HSE06 on r²SCAN geometries gives an O atom (bonded to 2 In, 1 Ga and 1 Zn; 3.59 Å from the defect) at an O vacancy (charge +2; the missing O was bonded to 2 In and 1 Zn; nearest metals Zn at 2.8 Å, In at 2.9 Å, Zn at 3.2 Å, In at 3.3 Å and Ga at 3.6 Å) in low-density amorphous structure of InGaZnO4 at 5.53 grams per cubic centimetre (remark: such values missed their lab check; a learned potential made the glass) a ¹⁷O quadrupolar coupling constant C_Q of -2.66 MHz.